We ran r2SCAN+rVV10 on one Cu atom adsorbed on clean p(2×2)-reconstructed Si(100) with asymmetric dimers (remark: this method missed its lab check on barriers; the adatom is metastable, as it's lower once it enters or rearranges the surface; it may sink or react before it hops; a lower route may have been missed) and found that its hopping diffusion barrier in the second easiest direction is 0.819 eV.